Calculated properties

Task: estimate the OFR2 result for Nb₂SiC [No. 194].
Answer: V/N 14 Å³/atom

Q: What does HLE17 give for C₂H₆Hg [No. 14] (+3.38% shear strain between [001] and [010]) (remark: doubtful)?
A: The hole effective mass (harmonic mean over directions) is 3.168 m0.

Task: estimate the PBEsol result for Ti4Mn3Fe [I4/mmm].
Answer: calculated energy band gap 0.0 eV

Q: What does SevenNet-l3i5 (machine-learned potential) give for BaSrHgGe [No. 215]?
A: The V/N is 33 Å³/atom.

Task: estimate the PBEsol+SOC result for Ce₂Se₂BrCl [No. 115] (+2% uniaxial strain along [001]).
Answer: net magnetic moment μ 0.3 μ_B/atom

Task: estimate the MS-B86bl result for Bi₃Se₄ [No. 166] (at 2 GPa).
Answer: DOS near E_F (about ±0.2 eV) 0.387 states/eV per atom

Q: What does r²SCAN give for YAl₂Hf₃C₅N [No. 1]?
A: The V/N is 13 Å³/atom.

Task: estimate the HSE06 result for K3NbO2SeS [Cm].
Answer: cell length a 9.354 angstrom, unit-cell parameter b 9.497 angstrom, cell parameter along the c axis 6.932 angstrom, density 2.518 g/cm^3 and average distance from each atom to its closest neighbor 2.310 angstrom

Task: estimate the LDA result for Zr₄SnSe₁₀ [No. 12].
Answer: DOS near E_F (about ±0.4 eV) 0.172 states/eV per atom

Task: estimate the r²SCAN result for Ni2Cu2Al3 [I4mm] (+1.2% biaxial strain in the (001) plane).
Answer: V/N 12 Å³/atom

Q: What does PBEsol give for manganese(II) oxide (MnO) [No. 8] (at 6 GPa)?
A: The net magnetic moment μ is 0.0 μ_B/atom.

Task: estimate the rSCAN result for Ca2SbH [P4/nmm] (remark: doubtful: it includes the strain energy of another functional's geometry).
Answer: enthalpy of formation -1.0 eV/atom

Task: estimate the HLE17 result for Rb₃TcO₄ [No. 121] (+2% uniaxial strain along [100]).
Answer: effective mass of electrons 2.85 m0

Q: What does SevenNet-l3i5 (machine-learned potential) give for SrCaLu₄O₈ [No. 38]?
A: The wavenumber of the lowest-lying optical phonon at the Brillouin zone centre (negative if imaginary) is 38.52 1/cm.

Task: estimate the r²SCAN result for Ag₂Al₂S₂TeSe [No. 1] (P1 order with 58% unlike pairs).
Answer: E_rel (reference: P1 ordering, 67% unlike pairs) 74.36 meV/atom

Task: estimate the r²SCAN result for Pb₄SnS₄Te [No. 107] (-0.5% uniaxial strain along [100]).
Answer: V/N 29 Å³/atom

Task: estimate the MS-PBEl result for MgCdCo2Ni2In2 [P-4m2] (at 2 GPa).
Answer: calculated energy band gap 0.0 eV

Q: What does r2SCAN-L give for Nb₂TaMo₆ [No. 12] (-4.5% uniaxial strain along [100], other dimensions held)?
A: The DOS near E_F (about ±0.2 eV) is 0.506 states/eV per atom.

Task: estimate the PET-OMat-S (machine-learned potential) result for Co₃Al₃Si [No. 166].
Answer: shear modulus (VRH average) 86.22 GPa, Hill Young's modulus E_H 219.2 GPa, elastic modulus C11 299.7 GPa, elastic modulus C12 111.8 GPa, elastic modulus C13 79.78 GPa and elastic modulus C33 296.2 GPa

Task: estimate the r²SCAN result for Mg₂CuScS₄ [No. 121].
Answer: V/N 22 Å³/atom

Task: estimate the MACE-MPA-0 (machine-learned potential) result for LuAu2O4 [I41/a].
Answer: V/N 13 Å³/atom

Task: estimate the HSE06 result for double perovskite LiLa₂TaO₆ (+3.6% shear strain between [100] and [010]).
Answer: average distance from each atom to its closest neighbor 2.079 angstrom, min. Ta–1NN distance 1.971 angstrom and maximum first-shell bond length around tantalum 1.996 angstrom

Q: What does r2SCAN+rVV10 give for TiTa2VS8 [P2/m] (remark: doubtful: it includes the strain energy of another functional's geometry)?
A: The enthalpy of formation is -1.3 eV/atom.

Task: estimate the GW (G0W0@r2SCAN) result for Ba3W2O9 [R-3m].
Answer: calculated energy band gap 4.4 eV